Computed values

We ran HSE06 with spin–orbit coupling on p-type conduction in Ag1 In1 Mg2 Se4 (Cm) and found that its Seebeck coefficient at 600 K and a carrier concentration of 1e+18 cm⁻³ is 643 μV K⁻¹, its Seebeck coefficient at 600 K and a carrier concentration of 1e+19 cm⁻³ is 445 μV K⁻¹, its Seebeck coefficient at 600 K and a carrier concentration of 1e+20 cm⁻³ is 248 μV K⁻¹ and its Seebeck coefficient at 600 K and a carrier concentration of 1e+21 cm⁻³ is 68 μV K⁻¹. When electrons in La2CuS4 (P21/c) is calculated with HSE06 with spin–orbit coupling, the Seebeck coefficient at 600 K and a carrier concentration of 1e+18 cm⁻³ is -728 μV K⁻¹, the Seebeck coefficient at 600 K and a carrier concentration of 1e+19 cm⁻³ is -530 μV K⁻¹, the Seebeck coefficient at 600 K and a carrier concentration of 1e+20 cm⁻³ is -332 μV K⁻¹ and the Seebeck coefficient at 600 K and a carrier concentration of 1e+21 cm⁻³ is -134 μV K⁻¹. We ran HSE06 with spin–orbit coupling on p-type conduction in Ag3 Bi1 S3 (R3c) and found that its Seebeck coefficient at 600 K and a carrier concentration of 1e+18 cm⁻³ is 495 μV K⁻¹, its Seebeck coefficient at 600 K and a carrier concentration of 1e+19 cm⁻³ is 299 μV K⁻¹ and its Seebeck coefficient at 600 K and a carrier concentration of 1e+20 cm⁻³ is 126 μV K⁻¹. When conduction-band electrons in palmierite-type strontium orthovanadate is calculated with r2SCAN with spin–orbit coupling, the Seebeck coefficient at 600 K and a carrier concentration of 1e+18 cm⁻³ is -767 μV K⁻¹, the Seebeck coefficient at 600 K and a carrier concentration of 1e+19 cm⁻³ is -568 μV K⁻¹, the Seebeck coefficient at 600 K and a carrier concentration of 1e+20 cm⁻³ is -370 μV K⁻¹ and the Seebeck coefficient at 600 K and a carrier concentration of 1e+21 cm⁻³ is -176 μV K⁻¹.